Hf1 S8 Ti2 Zr1 (space group P3m1, trigonal), uniaxial [11-20] strain of -1% | LDA | strain energy: 0.901 meV per atom | uniaxial stress σ (positive in tension): -1.438 GPa
wurtzite silicon carbide, +1.2% [11-20]/[1-100] shear strain | optB88-vdW | strain energy: 0.956 meV per atom | τ_shear: 2.379 GPa
As2 Au1 Ba2 Li1 (space group P-6m2, hexagonal), ε_biax = -2% in the (10-10) plane | HSE06 | strain energy: 6.763 meV per atom | half-trace of the in-plane stress tensor (compression negative): -2.081 GPa
Ag1 K1 O4 Zn3 (space group Cm, monoclinic), (010) in-plane biaxial strain of +2.4%, no out-of-plane cell relaxation | r²SCAN | strain energy: 9.681 meV per atom | half-trace of the in-plane stress tensor (compression negative): 4.486 GPa